According to DFT-PBEsol, antipolar orthorhombic Pbca HfO2 with cation fractions of 6.25% scandium and 6.25% vanadium (stress-free, Hf28Sc2V2O64 SQS supercell, one configuration) (remark: not checked against measurements) has an energy relative to the polar Pca21 phase of -7.7 meV per formula unit.